[DFT-PBE] CsSbNb₂O₇ [No. 123] (remark: doubtful: it includes the strain energy of another functional's geometry): formation energy = -2.1 eV per atom
[DFT-PBE] ordered W₀.₅Mo₀.₅ [No. 67], at 12 GPa: calculated band gap = 0.0 eV
[DFT-r2SCAN] Sr₂NiB₂O₆ [No. 14]: net magnetic moment = 0.2 μB per atom
[DFT (LDA)] SnGeSeTe [No. 26], +1% biaxial strain in the (100) plane: energy relative to the unstrained cell = 0.905 meV/atom, mean in-plane stress, positive in tension = 0.540 GPa